Crystal, System, Method, Remark, Result
"HCl adsorbed on TiN(111), with a full layer of O in the places of the next N", "coverage 1.08 per nm², intact", r²SCAN+rVV10, not checked against measurements; an idealized termination, "energy of adsorption, negative when adsorption is favorable -0.19 eV"
bare (111)-oriented copper surface, "surface Cu atom (bonded to 9 Cu, and to N of the adsorbate; 0.1 Å above the adsorbate-free surface's top heavy atom; one of 2 alike) beside intact adsorbed Me2NNH2, 1.14 nm⁻² coverage", r²SCAN+rVV10, -, length of the shortest copper–copper bond 2.51 Å; longest Cu-Cu bond distance 2.59 Å; bond length between surface Cu and adsorbate N 2.22 Å
M-phase (P21/c) Hf₀.₅Zr₀.₅O₂ (-101) film with 8 layers of metal ions and vacuum on both sides, "Hf/Zr/Hf/Zr plane sequence, bare faces", one-shot HSE06 on r²SCAN+rVV10 orbitals and geometries, not checked against measurements; the k-mesh can miss a band edge, "mean electron affinity χ of the two faces, referenced to the bulk conduction band minimum 1.99 eV"
a-InGaZnO₄ model prepared by cooling at 3 K/ps, "O atom (bonded to 2 In and 1 Zn; 3.20 Å from the defect) at an O vacancy (charge 0; the missing O was bonded to 1 In and 2 Ga; nearest metals Ga at 1.7 Å, In at 1.9 Å, Ga at 2.4 Å, In at 3.3 Å and Ga at 3.4 Å)", HSE06 on r²SCAN geometries, such values missed their lab check; a learned potential made the glass, C_Q (e²qQ/h) of ¹⁷O 5.04 MHz
aqueous cleavage of the Si-O bond of Si(OH)2(O⁻)-OSiH3 (a cluster model of SiO2 in an alkali) by HF with H3O⁺, "extra explicit H2O: 3, etchant: 1 mol/L, preassociated, mechanism: associative", r²SCAN-D4/SMD//B3LYP-D4, this method missed its lab check, "free energy of activation ΔG_act (25 °C, max. rise from reactants or any prior minimum) 36.0 kJ mol⁻¹; log10 of the Eyring rate constant per bond (s⁻¹) at 25 °C and 1 M preassociated etchant 6.5"
"freestanding ZrO₂ membrane with (011) faces and 8 cation layers, derived from the polar oIII polymorph (Pca2_1)", "P ∥ c, F⁻(ads) on the P+ face and substitutional F_O on the P− face, 1 of each per 38 Å² cell", one-shot HSE06 on r²SCAN+rVV10 orbitals and geometries, not checked against measurements, "surface formation energy (mean of both faces, relative to the crystal and free HF and H2O at 0 K) 0.82 J/m^2; formation energy relative to bulk monoclinic P21/c and gas-phase HF and H₂O at 0 K 303.8 meV per cation; energy of the parent bulk crystal relative to the bulk monoclinic (P21/c) phase 62.4 meV per cation"
amorphous indium gallium zinc oxide with an atomic ratio of In:Ga:Zn = 1:2:1, "Ga atom (bonded to 4 O at 1.84 to 1.89 Å), defect-free, melt-quenched sample 4", r²SCAN with semicore states, such values missed their lab check; a learned potential made the glass, ⁷¹Ga C_Q -18.0 MHz
clean monoclinic HfO₂(-111) surface, "surface Hf atom (bonded to 6 O, and to N of the adsorbate; 1.4 Å below the adsorbate-free surface's top heavy atom; one of 2 alike) beside intact adsorbed N2H4, 0.76 nm⁻² coverage", PBEsol ΔSCF on r²SCAN+rVV10 geometries, "its lab check passed, but had no case like this; less sure for a transition metal in a compound", Hf 4f7/2 chemical shift referenced to the substrate's own Hf 4f7/2 line 0.07 eV
an isolated pair of neutral Rh and Sb atoms, "lowest electronic state found, relative to the separate atoms", scalar-relativistic LDA, not checked against measurements, interatomic potential at 0.8 Å 628.7 eV; interatomic potential at 0.9 Å 393.8 eV; interatomic potential at 1 Å 252.6 eV; interatomic potential at 1.1 Å 163.2 eV; interatomic potential at 1.2 Å 104.4 eV; interatomic potential at 1.3 Å 65.92 eV
gas-phase dissociation ScCl2(SMe)⁻ → ScCl(SMe)⁻ + Cl, -, ωB97M-V//ωB97X-D3(BJ), not checked against measurements, D(0 K) 5.64 eV
zinc-blende GeSi, "point defect Be_{Si}, ordered cell, defect charge -2, defect density 1e20 cm⁻³, scattering by free carriers not included", PBEsol (partly with r²SCAN force constants) + T-matrix and Boltzmann transport, "the same calculation in r2SCAN missed its lab check on dopants that give free carriers; the change in the bonds probably reaches beyond the atoms calculated; the real, disordered material conducts heat much less well", "lattice thermal conductivity suppression (1 − κL/κL,0) at 300 K 24 %; excess thermal resistivity at 300 K 2.8 m K/kW"
isolated neutral O–Mg diatomic system, "lowest-lying state found, unrestricted orbitals", scalar-relativistic r²SCAN, "spin-contaminated, so the true ground state's may differ", net number of unpaired electrons at 0.125 Å 0.00; net number of unpaired electrons at 1 Å 0.00; net number of unpaired electrons at 1.1 Å 0.00; net number of unpaired electrons at 1.2 Å 0.00; net number of unpaired electrons at 1.3 Å 0.00; net number of unpaired electrons at 1.4 Å 0.00